Task: estimate the PBEsol result for a (1 0 0) slab of LaSi$_2$NbO$_8$ in I$\bar{4}$m2, #119 (6.9 Å thick film).
Answer: mean NN distance 1.732 Å, vertical distance between the film's topmost and bottommost nuclei 5.990 Å and separation of the closest pair of atoms 1.585 Å

Q: What does PBE give for the (110) surface of TiHfCN in P4/mmm (6.7 Å film)?
A: The mean NN distance is 2.167 Å, the vertical distance between the film's topmost and bottommost nuclei is 4.504 Å and the separation of the closest pair of atoms is 2.068 Å.

Task: estimate the PBEsol result for a (0 0 1) slab of fcc palladium (5.8 Å thick film).
Answer: mean NN distance 2.714 Å, vertical distance between the film's topmost and bottommost nuclei 3.804 Å and separation of the closest pair of atoms 2.714 Å

Task: estimate the PBE result for a (110) slab of GaAs (gallium monoarsenide) (thickness of about 10 Å, with substitution of the outermost As by P).
Answer: mean NN distance 2.431 Å, thickness excluding van der Waals radii 8.278 Å and shortest interatomic distance between a substituted site and the remainder of the film 2.394 Å

Task: estimate the r2SCAN result for the (100) surface of ZrO2 in P42/nmc (3.6 Å film).
Answer: mean NN distance 1.992 Å, vertical distance between the film's topmost and bottommost nuclei 1.884 Å and separation of the closest pair of atoms 1.992 Å

Task: estimate the PBE result for a (0 0 1) slab of B20 cobalt monosilicide in P2$_1$3, #198 (17.7 Å thick film).
Answer: mean NN distance 2.321 Å, vertical distance between the film's topmost and bottommost nuclei 16.27 Å and separation of the closest pair of atoms 2.295 Å

Q: What does PBEsol give for a (10$\bar{1}$0) slab of Cu$_2$InAlO$_4$ in P$\bar{3}$m1, #164 (13.3 Å thick film)?
A: The mean NN distance is 1.881 Å, the vertical distance between the film's topmost and bottommost nuclei is 13.15 Å and the separation of the closest pair of atoms is 1.819 Å.

Q: What does PBE give for a (11$\bar{2}$0) slab of Zr$_2$RuFeSe$_2$ in R3m, #160 (4.2 Å thick film) (remark: doubtful)?
A: The mean NN distance is 2.382 Å, the vertical distance between the film's topmost and bottommost nuclei is 2.183 Å and the separation of the closest pair of atoms is 2.284 Å.